DFT results

Compound & Symmetry & System & Method & Remark & Formation energy [eV] \\
\hline
LaPtAlSi$_2$ & I4mm & neutral La vacancy, 45-atom host supercell, chemical potentials taken from the elemental phases & HSE06 hybrid DFT & doubtful: it includes the strain energy of another functional's geometry & 4.27 \\
Sr6ZnIn & C2/m & neutral H interstitial, 32-atom cell, from the pure elements & GGA-PBEsol & - & -0.73 \\
VMoMnFeAl & R3m & neutral Mn vacancy, 35-atom host supercell, chemical potentials taken from the elemental phases & DFT-LDA & doubtful: it includes the strain energy of another functional's geometry & 2.33 \\
ordered Hf$_{0.5}$Zr$_{0.5}$O$_2$ & I4$_1$md & neutral Cu interstitial defect, 24-atom host supercell, chemical potentials taken from the elemental phases & MS-PBEl & doubtful: it includes the strain energy of another functional's geometry & 5.78 \\
Hf$_4$GaN$_2$ & P2$_1$/m & neutral N-on-Ga antisite defect, 28-atom host supercell, chemical potentials taken from the elemental phases & GGA-PBEsol & doubtful: it relaxed to a cell whose proportions differ from the given one's by over 8% & -1.04 \\
Ni$_3$Sn$_4$ & R$\bar{3}$m & neutral Ni-on-Sn antisite defect (6-fold site), in the tin-rich limit, using a cell of 28 atoms & r2SCAN meta-GGA & - & 2.59 \\
Y$_2$Pt$_4$Al$_3$Ge & P$\bar{4}$m2 & neutral Y vacancy, 30-atom host supercell, chemical potentials taken from the elemental phases & HSE06 hybrid DFT & doubtful: it includes the strain energy of another functional's geometry & 4.36 \\
SrMg$_4$In$_8$ & C2/m & neutral In-on-Mg antisite defect, 26-atom host supercell, chemical potentials taken from the elemental phases & r²SCAN+rVV10 & - & 0.44 \\
Ti3Mo13 & Amm2 & neutral Mo-on-Ti antisite (next to 11 Mo and 3 Ti), 32-atom cell, Ti-rich & MACE-MPA-0 (machine-learned potential) & - & 0.33 \\
Zr$_3$Pd$_3$NiAs$_4$ & Pm & neutral Ni-on-Zr antisite defect (next to 5 As, 1 Ni and 4 Pd), 33-atom host supercell, chemical potentials taken from the elemental phases & r2SCAN meta-GGA & - & 3.22 \\
TaW$_2$MoSe$_8$ & P$\bar{6}$m2 & neutral Se vacancy (site 2 of 4), 36-atom host supercell, chemical potentials taken from the elemental phases & PET-MAD-S 1.6 (machine-learned potential) & doubtful: it includes the strain energy of another functional's geometry & 3.46 \\
Sr$_2$PbGe$_2$ & Cmmm & neutral Ge-on-Pb antisite defect, 30-atom host supercell, chemical potentials taken from the elemental phases & r²SCAN+rVV10 & - & 0.62 \\